Simulation summary

Crystal, Space group, Theory, Remark, Energy of mixing from CdSnO3 and SrSnO3 in the R-3 structure [meV/atom]
SrCdSn2O6, R3, HSE06, doubtful: it includes the strain energy of another functional's geometry, -1.465